Relaxed structures from a DFT study of an adlayer of NO on Al/Cu-terminated θ-CuAl2(101)

They can include metastable forms and reference structures, such as a clean host or a free molecule. Learned potentials proposed many of the starting structures, and made any amorphous part.

A slab (Al48Cu24NO), relaxed in rev-vdW-DF2 with the first 30 atoms held:
74
Lattice="12.0884 0 0 -3.0221 11.6434 0 0 0 22.5" pbc="T T F"
Al 3.979 2.763 6
Al 10.023 2.763 6
Al 0.957 6.644 6
Al 7.001 6.644 6
Al -2.065 10.525 6
Al 3.979 10.525 6
Cu 0 1.254 6.348
Cu 6.044 1.254 6.348
Cu 3.022 5.135 6.348
Cu 9.066 5.135 6.348
Cu 0 9.016 6.348
Cu 6.044 9.016 6.348
Al 0.957 3.626 6.696
Al 7.001 3.626 6.696
Al 3.979 7.507 6.696
Al 10.023 7.507 6.696
Al 0.957 11.388 6.696
Al 7.001 11.388 6.696
Al 2.065 1.235 7.896
Al 8.11 1.235 7.896
Al -0.957 5.116 7.896
Al 5.088 5.116 7.896
Al 2.065 8.997 7.896
Al 8.11 8.997 7.896
Cu 3.022 3.607 8.244
Cu 9.066 3.607 8.244
Cu 0 7.488 8.244
Cu 6.044 7.488 8.244
Cu 3.022 11.369 8.244
Cu 9.066 11.369 8.244
Al 5.078 2.1 8.578
Al 11.108 2.094 8.591
Al 2.064 5.955 8.572
Al 8.098 5.96 8.611
Al -0.987 9.847 8.576
Al 5.043 9.84 8.623
Al 0.961 3.576 9.744
Al 0.92 11.355 9.724
Al 7.014 3.576 9.752
Al 3.981 7.449 9.772
Al 10.029 7.444 9.79
Al 7.018 11.332 9.763
Cu 3.015 2.057 10.141
Cu 9.056 2.052 10.138
Cu -0.004 5.911 10.11
Cu 6.027 5.925 10.153
Cu 2.944 9.813 10.203
Cu 9.074 9.813 10.16
Al 6.998 0.516 10.507
Al 0.943 0.576 10.476
Al 4.048 4.337 10.477
Al 10.02 4.434 10.527
Al 0.983 8.234 10.454
Al 6.985 8.252 10.518
Al 2.069 5.776 11.607
Al 5.045 1.971 11.71
Al 11.078 2.072 11.661
Al 8.104 5.87 11.68
Al 5.022 9.786 11.673
Cu 9.118 0.439 12.02
Cu 2.973 0.517 12.042
Cu 6.088 4.283 12.029
Cu 9.037 8.16 12.032
Al -1.218 9.987 11.981
Cu -0.008 4.428 12.07
Cu 3.075 8.095 12.06
N 0.112 8.608 12.178
Al 7.749 2.534 12.332
Al 1.654 2.631 12.335
Al 1.786 10.617 12.334
Al 4.719 6.352 12.358
Al -0.891 6.884 12.382
Al 7.702 10.265 12.369
O 1.313 8.979 13.038

A slab (Al48Cu24NO), relaxed in rev-vdW-DF2 with the first 30 atoms held:
74
Lattice="12.0884 0 0 -3.0221 11.6434 0 0 0 22.5" pbc="T T F"
Al 3.979 2.763 6
Al 10.023 2.763 6
Al 0.957 6.644 6
Al 7.001 6.644 6
Al -2.065 10.525 6
Al 3.979 10.525 6
Cu 0 1.254 6.348
Cu 6.044 1.254 6.348
Cu 3.022 5.135 6.348
Cu 9.066 5.135 6.348
Cu 0 9.016 6.348
Cu 6.044 9.016 6.348
Al 0.957 3.626 6.696
Al 7.001 3.626 6.696
Al 3.979 7.507 6.696
Al 10.023 7.507 6.696
Al 0.957 11.388 6.696
Al 7.001 11.388 6.696
Al 2.065 1.235 7.896
Al 8.11 1.235 7.896
Al -0.957 5.116 7.896
Al 5.088 5.116 7.896
Al 2.065 8.997 7.896
Al 8.11 8.997 7.896
Cu 3.022 3.607 8.244
Cu 9.066 3.607 8.244
Cu 0 7.488 8.244
Cu 6.044 7.488 8.244
Cu 3.022 11.369 8.244
Cu 9.066 11.369 8.244
Al 5.074 2.096 8.581
Al 11.102 2.083 8.609
Al 2.051 5.981 8.576
Al 8.1 5.98 8.581
Al -0.957 9.848 8.611
Al 5.07 9.827 8.577
Al 10.033 7.45 9.747
Al 3.991 7.452 9.738
Al 7.018 11.303 9.746
Al 0.975 3.579 9.754
Al 7.004 3.589 9.771
Al 0.97 11.335 9.788
Cu 3.016 2.034 10.129
Cu -0.002 5.936 10.133
Cu 6.039 5.942 10.141
Cu 9.055 9.797 10.149
Cu 9.016 2.045 10.183
Cu 3.021 9.81 10.151
Al 0.924 0.5 10.499
Al 7.065 0.451 10.491
Al 4.004 4.412 10.477
Al 10.031 4.409 10.489
Al 0.959 8.293 10.522
Al 7.007 8.255 10.5
Al 2.031 5.894 11.631
Al 11.091 2.082 11.663
Al 8.078 5.874 11.661
Al -0.967 9.727 11.699
Al 5.036 9.763 11.725
Cu 2.934 0.388 12.022
Cu 9.267 0.419 12.014
Al 4.724 2.199 11.971
Cu 0.047 4.338 12.022
Cu 6.064 4.349 12.038
Cu 3.021 8.195 12.012
Cu 9.1 8.168 12.025
N 6.258 1.094 12.154
Al -1.316 6.431 12.333
Al 4.701 6.443 12.335
Al 1.667 2.527 12.352
Al 7.645 2.477 12.402
Al 7.722 10.199 12.385
Al 1.881 10.496 12.397
O 3.148 11.599 13.085

A slab (Al48Cu24NO), relaxed in rev-vdW-DF2 with the first 30 atoms held:
74
Lattice="12.0884 0 0 -3.0221 11.6434 0 0 0 22.5" pbc="T T F"
Al 3.979 2.763 6
Al 10.023 2.763 6
Al 0.957 6.644 6
Al 7.001 6.644 6
Al -2.065 10.525 6
Al 3.979 10.525 6
Cu 0 1.254 6.348
Cu 6.044 1.254 6.348
Cu 3.022 5.135 6.348
Cu 9.066 5.135 6.348
Cu 0 9.016 6.348
Cu 6.044 9.016 6.348
Al 0.957 3.626 6.696
Al 7.001 3.626 6.696
Al 3.979 7.507 6.696
Al 10.023 7.507 6.696
Al 0.957 11.388 6.696
Al 7.001 11.388 6.696
Al 2.065 1.235 7.896
Al 8.11 1.235 7.896
Al -0.957 5.116 7.896
Al 5.088 5.116 7.896
Al 2.065 8.997 7.896
Al 8.11 8.997 7.896
Cu 3.022 3.607 8.244
Cu 9.066 3.607 8.244
Cu 0 7.488 8.244
Cu 6.044 7.488 8.244
Cu 3.022 11.369 8.244
Cu 9.066 11.369 8.244
Al 5.064 2.1 8.582
Al 11.122 2.102 8.582
Al 2.031 5.932 8.586
Al 8.074 5.944 8.604
Al -1.003 9.826 8.612
Al 5.117 9.866 8.556
Al 7.002 3.586 9.741
Al 9.993 7.431 9.738
Al 0.932 11.382 9.657
Al 7.021 11.362 9.741
Al 0.951 3.573 9.756
Al 3.982 7.429 9.763
Cu 9.053 2.061 10.135
Cu 3.116 9.79 10.06
Cu 2.976 2.007 10.174
Cu 6.001 5.921 10.165
Cu -0.037 5.954 10.203
Cu 9.038 9.768 10.17
Al 1.072 8.193 10.404
Al 6.995 0.544 10.469
Al 4.029 4.296 10.474
Al 10.031 4.388 10.487
Al 1.001 0.364 10.582
Al 6.91 8.266 10.555
Al 11.087 1.973 11.633
Al 2.033 5.695 11.631
Al 8.057 5.822 11.646
Al 5.017 1.92 11.713
Al 4.966 9.815 11.767
Cu 9.046 0.468 12.01
Cu 6.037 4.26 12.035
Cu 8.851 8.177 12.044
Cu 2.997 0.38 12.1
Cu -0.038 4.311 12.065
Cu 2.996 8.08 12.09
N 1.096 8.971 12.103
Al 2 10.623 12.166
Al 1.635 2.519 12.329
Al 7.718 2.543 12.329
Al 7.68 10.392 12.302
Al 4.639 6.314 12.352
Al -1.326 6.466 12.415
Al -0.605 9.574 12.539
O -1.453 8.12 13.105

A slab (Al48Cu24N4O4), relaxed in rev-vdW-DF2 with the first 30 atoms held:
80
Lattice="12.0884 0 0 -3.0221 11.6434 0 0 0 22.5" pbc="T T F"
Al 3.979 2.763 6
Al 10.023 2.763 6
Al 0.957 6.644 6
Al 7.001 6.644 6
Al -2.065 10.525 6
Al 3.979 10.525 6
Cu 0 1.254 6.348
Cu 6.044 1.254 6.348
Cu 3.022 5.135 6.348
Cu 9.066 5.135 6.348
Cu 0 9.016 6.348
Cu 6.044 9.016 6.348
Al 0.957 3.626 6.696
Al 7.001 3.626 6.696
Al 3.979 7.507 6.696
Al 10.023 7.507 6.696
Al 0.957 11.388 6.696
Al 7.001 11.388 6.696
Al 2.065 1.235 7.896
Al 8.11 1.235 7.896
Al -0.957 5.116 7.896
Al 5.088 5.116 7.896
Al 2.065 8.997 7.896
Al 8.11 8.997 7.896
Cu 3.022 3.607 8.244
Cu 9.066 3.607 8.244
Cu 0 7.488 8.244
Cu 6.044 7.488 8.244
Cu 3.022 11.369 8.244
Cu 9.066 11.369 8.244
Al 5.049 2.067 8.592
Al 11.095 2.069 8.592
Al 2.014 5.992 8.599
Al 8.058 5.992 8.599
Al -0.946 9.833 8.579
Al 5.099 9.833 8.58
Al 0.891 3.586 9.739
Al 6.935 3.586 9.739
Al 3.958 7.472 9.794
Al 10.002 7.472 9.793
Al 0.989 11.297 9.815
Al 7.034 11.299 9.812
Cu 3.052 9.804 10.116
Cu 9.097 9.804 10.117
Cu 3.011 2.047 10.172
Cu 9.055 2.047 10.172
Cu -0.086 5.958 10.165
Cu 5.958 5.958 10.165
Al 1.137 0.393 10.433
Al 7.182 0.393 10.433
Al 3.754 4.577 10.466
Al 9.798 4.579 10.465
Al 1.042 8.318 10.456
Al 7.085 8.318 10.456
Al 5 2.137 11.694
Al 11.043 2.136 11.697
Al -0.874 9.643 11.714
Al 5.172 9.645 11.716
Cu -0.157 4.366 11.988
Cu 5.888 4.366 11.987
Cu 3.162 0.32 12.088
Cu 9.205 0.321 12.088
N 0.312 0.876 12.144
N 6.355 0.876 12.144
Cu 3.04 8.348 12.106
Cu 9.082 8.347 12.105
Al 1.937 3.027 12.244
Al 7.982 3.026 12.244
Al 1.643 6.273 12.215
Al 7.687 6.272 12.214
N 2.88 4.766 12.276
N 8.925 4.765 12.276
Al 2.336 10.807 12.439
Al 8.378 10.807 12.44
Al -1.213 6.719 12.515
Al 4.829 6.718 12.516
O 1.464 1.394 12.991
O 7.507 1.395 12.991
O 4.103 5.1 13.089
O 10.148 5.101 13.088

A slab (Al48Cu24N4O4), relaxed in rev-vdW-DF2 with the first 30 atoms held:
80
Lattice="12.0884 0 0 -3.0221 11.6434 0 0 0 22.5" pbc="T T F"
Al 3.979 2.763 6
Al 10.023 2.763 6
Al 0.957 6.644 6
Al 7.001 6.644 6
Al -2.065 10.525 6
Al 3.979 10.525 6
Cu 0 1.254 6.348
Cu 6.044 1.254 6.348
Cu 3.022 5.135 6.348
Cu 9.066 5.135 6.348
Cu 0 9.016 6.348
Cu 6.044 9.016 6.348
Al 0.957 3.626 6.696
Al 7.001 3.626 6.696
Al 3.979 7.507 6.696
Al 10.023 7.507 6.696
Al 0.957 11.388 6.696
Al 7.001 11.388 6.696
Al 2.065 1.235 7.896
Al 8.11 1.235 7.896
Al -0.957 5.116 7.896
Al 5.088 5.116 7.896
Al 2.065 8.997 7.896
Al 8.11 8.997 7.896
Cu 3.022 3.607 8.244
Cu 9.066 3.607 8.244
Cu 0 7.488 8.244
Cu 6.044 7.488 8.244
Cu 3.022 11.369 8.244
Cu 9.066 11.369 8.244
Al 5.109 2.1 8.586
Al 11.11 2.067 8.579
Al 2.013 5.99 8.584
Al 8.079 5.959 8.596
Al 5.094 9.837 8.562
Al -0.972 9.863 8.626
Al 7.018 11.31 9.749
Al 0.939 3.533 9.811
Al 6.969 3.588 9.794
Al 10.06 7.431 9.765
Al 3.942 7.465 9.837
Al 0.984 11.363 9.821
Cu 9.064 2.015 10.133
Cu 3.07 2.102 10.134
Cu 5.965 5.9 10.096
Cu 3.033 9.822 10.076
Cu -0.049 5.896 10.212
Cu 9.031 9.79 10.205
Al 7.134 0.483 10.421
Al 0.959 8.339 10.413
Al 1.065 0.5 10.483
Al 9.989 4.369 10.49
Al 3.842 4.611 10.451
Al 7.155 8.082 10.495
Al 11.208 1.869 11.574
Al 4.864 9.835 11.745
Al -0.823 9.9 11.73
Al 4.997 2.209 11.774
Cu 9.252 0.312 12.043
Cu 3.078 0.575 12.071
Cu 0.019 4.138 12.065
Cu 5.995 4.355 12.109
Cu 9.427 8.249 12.068
Cu 2.825 8.457 12.105
N 6.143 8.541 12.099
N 6.324 0.91 12.16
Al 8.081 2.93 12.222
N 3.03 4.93 12.202
Al 1.703 6.298 12.19
N 9.12 4.604 12.271
Al 2.229 3.102 12.429
Al 8.161 6.242 12.467
Al 5.242 6.873 12.473
Al 7.526 9.88 12.522
Al 2.207 10.903 12.461
Al -1.004 6.554 12.588
O 7.483 1.381 13.023
O 4.219 5.352 12.965
O 10.386 4.888 13.096
O 6.625 6.003 13.243

A slab (Al48Cu24N4O4), relaxed in rev-vdW-DF2 with the first 30 atoms held:
80
Lattice="12.0884 0 0 -3.0221 11.6434 0 0 0 22.5" pbc="T T F"
Al 3.979 2.763 6
Al 10.023 2.763 6
Al 0.957 6.644 6
Al 7.001 6.644 6
Al -2.065 10.525 6
Al 3.979 10.525 6
Cu 0 1.254 6.348
Cu 6.044 1.254 6.348
Cu 3.022 5.135 6.348
Cu 9.066 5.135 6.348
Cu 0 9.016 6.348
Cu 6.044 9.016 6.348
Al 0.957 3.626 6.696
Al 7.001 3.626 6.696
Al 3.979 7.507 6.696
Al 10.023 7.507 6.696
Al 0.957 11.388 6.696
Al 7.001 11.388 6.696
Al 2.065 1.235 7.896
Al 8.11 1.235 7.896
Al -0.957 5.116 7.896
Al 5.088 5.116 7.896
Al 2.065 8.997 7.896
Al 8.11 8.997 7.896
Cu 3.022 3.607 8.244
Cu 9.066 3.607 8.244
Cu 0 7.488 8.244
Cu 6.044 7.488 8.244
Cu 3.022 11.369 8.244
Cu 9.066 11.369 8.244
Al 5.05 2.05 8.592
Al 11.133 2.096 8.585
Al 2.029 5.963 8.572
Al 8.072 5.973 8.584
Al -0.969 9.85 8.561
Al 5.045 9.849 8.652
Al 9.966 7.503 9.74
Al 0.93 11.335 9.744
Al 7.022 3.538 9.766
Al 0.942 3.57 9.785
Al 3.988 7.423 9.789
Al 6.999 11.368 9.798
Cu 9.082 2.072 10.132
Cu -0.086 5.932 10.12
Cu 9.039 9.827 10.091
Cu 2.973 2.037 10.188
Cu 6.046 5.916 10.182
Cu 2.934 9.809 10.198
Al 1.031 0.478 10.437
Al 7.022 0.543 10.502
Al 4.146 4.231 10.466
Al 9.912 4.529 10.453
Al 0.981 8.253 10.455
Al 6.922 8.379 10.477
Al 1.903 5.946 11.724
Al 5.111 1.916 11.761
Al 10.98 2.195 11.828
Al 5.075 9.871 11.773
Al -1.213 9.883 11.944
Cu 3.096 0.368 12.033
Cu 6.217 4.201 12.014
Cu -0.05 4.386 12.003
Cu 3.187 8.15 12.042
Cu 9.045 0.532 12.064
Cu 8.861 8.414 12.069
N 0.169 0.83 12.171
N 3.406 4.867 12.157
N 9.149 4.896 12.239
Al 7.764 6.237 12.168
N 0.052 8.469 12.214
Al -1.194 6.947 12.271
Al 1.817 2.871 12.42
Al 1.828 10.435 12.433
Al 8.136 10.828 12.414
Al 8.328 3.063 12.47
Al 4.748 6.295 12.473
O 10.394 5.35 13.037
O 1.3 1.249 13.081
O 3.177 3.79 13.144
O 1.175 8.842 13.126

A slab (Al48Cu24N6O6), relaxed in rev-vdW-DF2 with the first 30 atoms held:
84
Lattice="12.0884 0 0 -3.0221 11.6434 0 0 0 22.5" pbc="T T F"
Al 3.979 2.763 6
Al 10.023 2.763 6
Al 0.957 6.644 6
Al 7.001 6.644 6
Al -2.065 10.525 6
Al 3.979 10.525 6
Cu 0 1.254 6.348
Cu 6.044 1.254 6.348
Cu 3.022 5.135 6.348
Cu 9.066 5.135 6.348
Cu 0 9.016 6.348
Cu 6.044 9.016 6.348
Al 0.957 3.626 6.696
Al 7.001 3.626 6.696
Al 3.979 7.507 6.696
Al 10.023 7.507 6.696
Al 0.957 11.388 6.696
Al 7.001 11.388 6.696
Al 2.065 1.235 7.896
Al 8.11 1.235 7.896
Al -0.957 5.116 7.896
Al 5.088 5.116 7.896
Al 2.065 8.997 7.896
Al 8.11 8.997 7.896
Cu 3.022 3.607 8.244
Cu 9.066 3.607 8.244
Cu 0 7.488 8.244
Cu 6.044 7.488 8.244
Cu 3.022 11.369 8.244
Cu 9.066 11.369 8.244
Al 5.044 2.057 8.564
Al 11.126 2.074 8.577
Al 2.032 5.986 8.57
Al 8.079 5.976 8.608
Al -1.034 9.787 8.627
Al 5.118 9.859 8.595
Al 6.966 3.546 9.703
Al 0.934 3.593 9.734
Al 3.923 7.498 9.741
Al 9.99 7.445 9.849
Al 0.958 11.311 9.781
Al 7.054 11.335 9.861
Cu 3.01 2.038 10.148
Cu 5.978 5.93 10.12
Cu -0.02 5.974 10.149
Cu 3.012 9.821 10.08
Cu 9.095 2.031 10.162
Cu 8.959 9.767 10.221
Al 7.258 0.347 10.388
Al 1.169 0.371 10.398
Al 3.782 4.557 10.436
Al 9.952 4.506 10.453
Al 1.054 8.323 10.485
Al 6.833 8.405 10.528
Al 5.031 2.079 11.567
Al 11.151 2.192 11.607
Al -0.77 9.637 11.842
Cu 5.92 4.295 11.871
Al 7.771 5.987 11.915
Cu -0.006 4.383 11.961
Cu 3.184 0.333 12.1
Cu 9.281 0.583 12.132
N 6.409 0.837 12.062
N 0.363 0.905 12.141
Cu 3.1 8.465 12.117
Al 8.035 3.005 12.243
Cu 9.292 8.288 12.153
Al 2.061 3.045 12.253
N 9.085 4.685 12.285
N 2.986 4.804 12.295
Al 1.764 6.327 12.295
Al 4.796 6.736 12.266
N 6.239 8.018 12.445
Al 2.342 10.822 12.397
Al 8.723 10.8 12.473
Al -1.016 6.665 12.556
O 1.511 1.431 12.995
O 7.392 1.456 13.016
O 7.549 7.436 12.995
Al 5.21 9.536 12.992
O 10.267 5.074 13.105
O 4.261 5.159 13.072
N 6.358 10.93 13.486
O 7.646 10.362 13.8

A slab (Al48Cu24N6O6), relaxed in rev-vdW-DF2 with the first 30 atoms held:
84
Lattice="12.0884 0 0 -3.0221 11.6434 0 0 0 22.5" pbc="T T F"
Al 3.979 2.763 6
Al 10.023 2.763 6
Al 0.957 6.644 6
Al 7.001 6.644 6
Al -2.065 10.525 6
Al 3.979 10.525 6
Cu 0 1.254 6.348
Cu 6.044 1.254 6.348
Cu 3.022 5.135 6.348
Cu 9.066 5.135 6.348
Cu 0 9.016 6.348
Cu 6.044 9.016 6.348
Al 0.957 3.626 6.696
Al 7.001 3.626 6.696
Al 3.979 7.507 6.696
Al 10.023 7.507 6.696
Al 0.957 11.388 6.696
Al 7.001 11.388 6.696
Al 2.065 1.235 7.896
Al 8.11 1.235 7.896
Al -0.957 5.116 7.896
Al 5.088 5.116 7.896
Al 2.065 8.997 7.896
Al 8.11 8.997 7.896
Cu 3.022 3.607 8.244
Cu 9.066 3.607 8.244
Cu 0 7.488 8.244
Cu 6.044 7.488 8.244
Cu 3.022 11.369 8.244
Cu 9.066 11.369 8.244
Al 5.065 2.061 8.576
Al 11.108 2.076 8.613
Al 2.034 5.955 8.586
Al 8.096 5.971 8.618
Al -1.018 9.811 8.6
Al 5.052 9.831 8.594
Al 3.924 7.473 9.733
Al 7.015 3.518 9.754
Al 0.935 3.594 9.762
Al 0.933 11.336 9.778
Al 6.988 11.33 9.843
Al 9.957 7.507 9.871
Cu 3.015 2.032 10.116
Cu 6.034 5.897 10.138
Cu -0.047 5.991 10.135
Cu 2.929 9.809 10.096
Cu 8.966 9.835 10.148
Cu 9.068 2.021 10.196
Al 1.093 0.45 10.429
Al 4.042 4.349 10.412
Al 0.916 8.392 10.448
Al 7.224 0.302 10.47
Al 9.974 4.482 10.472
Al 6.942 8.327 10.454
Al 1.965 6.101 11.731
Al 5.046 2.067 11.81
Al 10.998 2.225 11.822
Cu 6.078 4.268 11.974
Cu 0.01 4.422 11.983
Al 7.814 6.035 12.015
Cu 3.13 8.313 12.012
Cu 3.136 0.503 12.07
N 0.294 0.978 12.144
Cu 9.224 0.325 12.193
N 6.379 0.746 12.185
Al 2.084 3.027 12.243
N 3.162 4.683 12.201
Al 4.869 6.694 12.248
Cu 9.139 8.505 12.165
Al -1.051 10.014 12.202
N 9.257 4.872 12.303
Al -0.914 6.97 12.336
N 0.237 8.639 12.328
Al 8.133 2.98 12.377
N 6.229 8.068 12.379
Al 2.142 10.744 12.352
Al 8.388 10.939 12.514
Al 5.253 9.715 12.565
O 7.509 1.31 13.034
O 1.412 1.489 13.027
O 7.526 7.554 13.021
O 4.298 5.139 13.075
O 10.47 5.387 13.062
O 1.469 9.109 13.07

A slab (Al48Cu24N6O6), relaxed in rev-vdW-DF2 with the first 30 atoms held:
84
Lattice="12.0884 0 0 -3.0221 11.6434 0 0 0 22.5" pbc="T T F"
Al 3.979 2.763 6
Al 10.023 2.763 6
Al 0.957 6.644 6
Al 7.001 6.644 6
Al -2.065 10.525 6
Al 3.979 10.525 6
Cu 0 1.254 6.348
Cu 6.044 1.254 6.348
Cu 3.022 5.135 6.348
Cu 9.066 5.135 6.348
Cu 0 9.016 6.348
Cu 6.044 9.016 6.348
Al 0.957 3.626 6.696
Al 7.001 3.626 6.696
Al 3.979 7.507 6.696
Al 10.023 7.507 6.696
Al 0.957 11.388 6.696
Al 7.001 11.388 6.696
Al 2.065 1.235 7.896
Al 8.11 1.235 7.896
Al -0.957 5.116 7.896
Al 5.088 5.116 7.896
Al 2.065 8.997 7.896
Al 8.11 8.997 7.896
Cu 3.022 3.607 8.244
Cu 9.066 3.607 8.244
Cu 0 7.488 8.244
Cu 6.044 7.488 8.244
Cu 3.022 11.369 8.244
Cu 9.066 11.369 8.244
Al 5.051 2.072 8.604
Al 11.095 2.072 8.604
Al 2.029 5.953 8.604
Al 8.073 5.953 8.604
Al -0.993 9.834 8.604
Al 5.052 9.835 8.604
Al 0.927 3.578 9.803
Al 6.971 3.577 9.804
Al 3.95 7.459 9.803
Al 9.994 7.459 9.804
Al 0.928 11.34 9.803
Al 6.972 11.34 9.804
Cu 2.974 2.053 10.143
Cu 9.018 2.053 10.143
Cu -0.049 5.934 10.144
Cu 5.995 5.934 10.143
Cu 2.974 9.815 10.144
Cu 9.018 9.814 10.144
Al 0.984 0.513 10.434
Al 7.025 0.515 10.435
Al 4.004 4.395 10.434
Al 10.048 4.395 10.434
Al 0.983 8.276 10.434
Al 7.029 8.274 10.434
Al 4.924 2.168 11.93
Al 10.969 2.167 11.929
Al 1.901 6.049 11.932
Al 7.945 6.047 11.934
Al -1.12 9.929 11.933
Al 4.926 9.93 11.927
Cu 3.049 0.478 12.056
Cu 9.092 0.478 12.056
Cu 0.026 4.359 12.057
Cu 6.069 4.36 12.056
Cu 3.048 8.239 12.056
Cu 9.093 8.24 12.058
N 0.193 0.833 12.227
N 6.235 0.832 12.229
N 3.213 4.714 12.228
N 9.258 4.713 12.228
N 0.193 8.595 12.227
N 6.237 8.595 12.226
Al 2.058 2.99 12.356
Al 8.102 2.99 12.357
Al -0.964 6.87 12.357
Al 5.08 6.87 12.356
Al 2.058 10.752 12.355
Al 8.103 10.752 12.356
O 1.364 1.355 13.038
O 7.408 1.354 13.038
O 4.384 5.235 13.038
O 10.43 5.234 13.039
O 1.365 9.117 13.038
O 7.407 9.117 13.037

A slab (Al48Cu24N8O8), relaxed in rev-vdW-DF2 with the first 30 atoms held:
88
Lattice="12.0884 0 0 -3.0221 11.6434 0 0 0 22.5" pbc="T T F"
Al 3.979 2.763 6
Al 10.023 2.763 6
Al 0.957 6.644 6
Al 7.001 6.644 6
Al -2.065 10.525 6
Al 3.979 10.525 6
Cu 0 1.254 6.348
Cu 6.044 1.254 6.348
Cu 3.022 5.135 6.348
Cu 9.066 5.135 6.348
Cu 0 9.016 6.348
Cu 6.044 9.016 6.348
Al 0.957 3.626 6.696
Al 7.001 3.626 6.696
Al 3.979 7.507 6.696
Al 10.023 7.507 6.696
Al 0.957 11.388 6.696
Al 7.001 11.388 6.696
Al 2.065 1.235 7.896
Al 8.11 1.235 7.896
Al -0.957 5.116 7.896
Al 5.088 5.116 7.896
Al 2.065 8.997 7.896
Al 8.11 8.997 7.896
Cu 3.022 3.607 8.244
Cu 9.066 3.607 8.244
Cu 0 7.488 8.244
Cu 6.044 7.488 8.244
Cu 3.022 11.369 8.244
Cu 9.066 11.369 8.244
Al 5.07 2.078 8.56
Al 11.132 2.108 8.623
Al 2.018 5.938 8.583
Al 8.071 5.986 8.584
Al -0.982 9.837 8.597
Al 5.066 9.849 8.564
Al 6.97 3.554 9.746
Al 3.907 7.496 9.703
Al 10.017 7.455 9.831
Al 7.024 11.335 9.801
Al 0.941 11.373 9.773
Al 0.928 3.584 9.88
Cu 2.991 2.071 10.121
Cu -0.032 5.925 10.133
Cu 5.977 5.937 10.137
Cu 2.929 9.835 10.072
Cu 9.048 2.047 10.207
Cu 9.043 9.864 10.161
Al 3.928 4.413 10.405
Al 0.995 8.257 10.419
Al 7.284 0.275 10.511
Al 1.064 0.498 10.518
Al 9.798 4.6 10.486
Al 6.87 8.403 10.453
Al 5.092 2.105 11.631
Al 11.041 2.154 11.646
Cu 8.984 8.308 11.913
Cu 3.163 0.587 12.025
Cu 5.968 4.327 11.953
Cu -0.341 4.429 12.026
Al 1.97 6.307 12.011
Cu 3.136 8.439 12.014
Al -0.9 10.04 12.008
N 3.085 4.755 12.117
Al 7.654 6.137 12.062
Cu 9.343 0.276 12.152
N 6.385 0.806 12.181
Al 4.797 6.746 12.239
N 0.224 8.544 12.174
Al 8.035 3.052 12.333
N 9.01 4.897 12.347
N 0.333 1.02 12.368
N 6.114 8.139 12.374
Al 2.167 10.77 12.351
Al 1.8 3.416 12.64
Al 5.199 9.801 12.595
Al 8.495 10.958 12.866
O 7.492 1.39 13.031
Al -0.899 7.042 13.021
O 1.403 9.159 13.036
O 1.533 1.653 13.075
O 4.24 5.18 13.054
O 10.206 5.391 13.063
O 7.339 7.638 13.095
N 0.682 5.954 13.301
N -2.24 9.633 13.261
O 0.763 4.557 13.759
O -2.084 8.285 13.832

A slab (Al48Cu24N8O8), relaxed in rev-vdW-DF2 with the first 30 atoms held:
88
Lattice="12.0884 0 0 -3.0221 11.6434 0 0 0 22.5" pbc="T T F"
Al 3.979 2.763 6
Al 10.023 2.763 6
Al 0.957 6.644 6
Al 7.001 6.644 6
Al -2.065 10.525 6
Al 3.979 10.525 6
Cu 0 1.254 6.348
Cu 6.044 1.254 6.348
Cu 3.022 5.135 6.348
Cu 9.066 5.135 6.348
Cu 0 9.016 6.348
Cu 6.044 9.016 6.348
Al 0.957 3.626 6.696
Al 7.001 3.626 6.696
Al 3.979 7.507 6.696
Al 10.023 7.507 6.696
Al 0.957 11.388 6.696
Al 7.001 11.388 6.696
Al 2.065 1.235 7.896
Al 8.11 1.235 7.896
Al -0.957 5.116 7.896
Al 5.088 5.116 7.896
Al 2.065 8.997 7.896
Al 8.11 8.997 7.896
Cu 3.022 3.607 8.244
Cu 9.066 3.607 8.244
Cu 0 7.488 8.244
Cu 6.044 7.488 8.244
Cu 3.022 11.369 8.244
Cu 9.066 11.369 8.244
Al 5.046 2.089 8.608
Al 11.094 2.073 8.572
Al 2.041 5.935 8.641
Al 8.104 5.992 8.559
Al -0.946 9.842 8.581
Al 5.068 9.864 8.577
Al 3.968 7.519 9.732
Al 0.895 3.562 9.769
Al 6.955 3.576 9.758
Al 10.034 7.437 9.818
Al 0.965 11.349 9.801
Al 7.009 11.312 9.779
Cu -0.064 5.91 10.121
Cu 6.066 5.931 10.081
Cu 9.069 9.78 10.085
Cu 3.005 9.851 10.122
Cu 2.948 2.082 10.193
Cu 9.004 2.075 10.184
Al 7.011 0.544 10.443
Al 1.107 8.22 10.381
Al 6.903 8.423 10.446
Al 1.088 0.354 10.521
Al 3.906 4.448 10.481
Al 9.799 4.603 10.502
Al 11.067 2.073 11.518
Al 2.303 6.116 11.723
Cu -0.267 4.3 11.949
Cu 9.05 8.298 11.902
Cu 9.152 0.482 11.995
Al 4.921 2.262 12.034
Cu 5.915 4.42 11.969
Al -0.849 9.937 11.956
Cu 3.152 0.525 12.057
Cu 3.266 8.431 12.132
N 0.348 8.488 12.116
Al 7.646 6.052 12.213
N 0.203 0.769 12.28
N 6.282 0.909 12.254
Al 4.919 6.654 12.298
N 6.208 8.134 12.284
Al 1.88 3.046 12.401
Al 7.977 3.108 12.356
N 9.087 4.88 12.377
Al 2.219 10.767 12.379
N 0.913 5.792 12.933
Al -0.72 6.94 12.896
Al 5.309 9.668 12.948
O 10.35 5.305 13.044
O 7.439 7.662 13.047
O 1.481 9.107 13.003
O 1.31 1.438 13.086
O 7.46 1.443 13.053
N 6.783 10.762 13.242
N -2.098 9.517 13.271
Al 8.653 10.86 13.346
O 1.106 4.419 13.484
O -1.917 8.13 13.777
O 7.381 11.381 14.481
